In substituting for Pd in SrPdZnGe2 (space group I-4m2) (1 in 5) was studied in PBEsol (remark: doubtful), where its substitutional energy equals 1.2 eV.
A (11-20) slab of LaIrAs2 (space group R-3m) (slab thickness = 8.1 Å) was studied in r2SCAN+SOC (remark: doubtful: it includes the strain energy of another functional's geometry), where its surface energy γ equals 1.1 J/m².
Within HSE06, a neutral vacancy on the iron sublattice (site 1 of 4) in Fe5Ni3B4 (space group Amm2) (36-atom simulation cell) is found to have an electronic DOS in a window of about ±0.4 eV centered on the Fermi energy of 0.281 states/eV per atom, a near-E_F spin polarization of -23.34 %, a total magnetization of the cell of 40.04 μB and a highest spin magnetic moment among all atomic sites of 3.110 μB.
Within HSE06+D3, SiGe3S4Se4 (space group P1) is found to have an energy of mixing ΔE_mix (reference states: SiSSe and GeSSe, both in space group P21/c) of 0.201 meV per atom.
Within HSE06, a (101) slab of Cu2CoBr4 (space group I-42m) (slab thickness = 9.9 Å) is found to have an EA of 3.7 eV.
Within LDA, a (110) slab of V4Cr5 (space group I4/mmm) (slab thickness = 18.3 Å) (remark: doubtful: it includes the strain energy of another functional's geometry) is found to have a surface energy γ of 3.3 J/m².
Within optB86b-vdW, a (001) slab of FrSnTe3 (space group P-1) (slab thickness = 7.1 Å) is found to have a VBM depth below vacuum of 3.7 eV.
Within PBEsol, a neutral Al vacancy in LaGa6Al (space group P4/mmm) (32-atom cell) is found to have a mean radial shift ⟨Δr⟩ of the defect's first neighbours (negative if inward) of -0.208 Å and a largest displacement of a host atom of 0.216 Å.
Within EV93, NdZnAsO (space group P4/nmm) is found to have a net spin moment of 0.8 μ_B/atom.
Fluorine on the sulfur site (next to 3 Cr) in SrCuCrS3 (space group P2_1/m) (dopant: F, 8.33%) was studied in r2SCAN, where its total magnetization of the cell equals 13 μB and its highest spin magnetic moment among all atomic sites equals 3.207 μB.
Within MACE-MPA-0 (machine-learned potential), a (110) slab of Zr2NbAu (space group P4/mmm) (slab thickness = 4.8 Å) is found to have a surface energy γ of 1.5 J/m².
Zinc on the gallium site (site 2 of 3) in Y2Pt3PdGa4 (space group C222) (sublattice concentration 1/12) was studied in HSE06, where its electronic DOS in a window of about ±0.4 eV centered on the Fermi energy equals 0.418 states/eV per atom.